DFT results

amorphous HfO2 between Ti3AlC(001) electrodes, Al atom (bonded to 1 H at 1.78 Å, 1 O at 1.97 Å and 4 Ti at 2.74 to 2.88 Å; bonded to the added H; in the electrode's outer plane) at interstitial H (0.9 Å outside the electrode's outer plane) in a stack; LAK ΔSCF on r2SCAN geometries (remark: atoms' shifts narrowly missed their lab check; one small model of the interface; the stack's own moments are left out); Fermi-level-referenced Al 2p binding energy (calibrated with one measured line): 72.83 eV